Simulation summary

Mn3PtGa2 intermetallic in P-6m2, (11-20) slab
functional: DFT-r2SCAN
surface energy γ: 1.3 J/m^2

SiB5C in Cm, (001) slab
functional: DFT-r2SCAN
remark: may be polar
surface energy γ: 2.8 J/m^2